BeCa$_2$O$_3$ (Imm2, orthorhombic); r2SCAN+D3(BJ)-ATM; average volume per atom 11.4 A^3/atom